Simulation summary

C₄Hf₃Mo in R3̄m, rhombohedral, neutral Mo-on-Hf antisite defect (Mo_{Hf}) (site 1 of 2), 32-atom cell | PBE | electronic density of states near the Fermi level (within about 0.4 eV) 0.272 states/eV per atom
ScInN2 in R-3m, Ti substituting for In, 1 in 8 | PBE | length of lattice vector a 3.253 Å | c 31.70 Å | mean dopant-site bond length (CN = 6) 2.213 Å | relative change in volume per atom -1.440 %
NaCl-type lutetium nitride | HSE06@PBE (remark: doubtful: a single step from semilocal orbitals may not be sound here) | computed E_g 0.98 eV [measured: band gap 1.55 eV (rock-salt)]
sederholmite (nickel selenide) | PBEsol | electronic density of states near the Fermi level (within about 0.4 eV) 0.690 states/eV per atom